crystal, system, functional, remark, result
"hydroxylated α-Al2O3(0001), with 15.3 bridging OH per nm²", "band of the Mo-F stretch of F bonded to Mo (the lower in wavenumber of 2 such; one mode per cell) at the reacting site after the step O-H* + MoF6 → O-MoF5* + HF, 1.4 nm² cell", r2SCAN+rVV10, the product may have lower forms, average bond length for the stretching mode 1.891 Å; longitudinal Cartesian force constant between the bonded atoms 17.9 eV/Å²
Sc2O3 with an amorphous structure, "one H2 molecule, at one cell's bottleneck, in a ring of 3 Sc and 3 O atoms, centred 1.8 Å from the nearest atom of the undisturbed glass, closest contact H to Sc 1.94 Å, at the transition state", r2SCAN+rVV10, "a learned potential made the glass; for the intact gas, which may also react with the glass", net AIM charge on the molecule -0.04 e; molecular bond distance d_mol 0.756 Å; maximum displacement d_max of any glass atom 0.24 Å; energy cost of deforming the glass 0.46 eV
complex of Sn(N(CH3)2)3Cl with HN(CH3)2 formed in the gas-phase protolysis of Sn(N(CH3)2)4 by HCl, S = 0, ωB97M-V//ωB97X-D3(BJ), not checked against measurements, enthalpy change from the free reactants at 298 K -131.9 kJ/mol
anatase TiO2, "migration of the Au interstitial, path: the lowest for long-range travel, charge +3", r2SCAN, not checked against measurements, "lowest principal value of the elastic dipole difference, saddle point minus orientation-averaged ground state (positive = expansive) -5.5 eV; middle principal value of the elastic dipole difference between the transition state and the orientational average of the ground state, positive for expansion 4.1 eV; largest eigenvalue of ΔP_ij = P_ij(saddle) − ⟨P_ij(ground state)⟩ averaged over orientations (positive for lattice expansion) 10.4 eV"